First-principles data

Q: What does r2SCAN-D4//ωB97X-D3(BJ) give for the gas-phase dissociative electron attachment e⁻ + Se(NMe2)2 → Se(NMe2) + NMe2⁻ (remark: not checked against measurements)?
A: The thermochemical threshold at 0 K is 1.14 eV.

Task: estimate the r²SCAN result for interstitial H atom in the vicinity of the a-HfO2/a-InGa3Zn2O8 interface (on the a-InGa3Zn2O8 side, 0.2 Å from interface 1, bonds: 1 O at charge +1, 1 Hf and 1 Zn at charge -1) (remark: one site in one model; shallow levels aren't counted).
Answer: stable charge q between the valence and conduction band edges of a-InGa3Zn2O8 1 e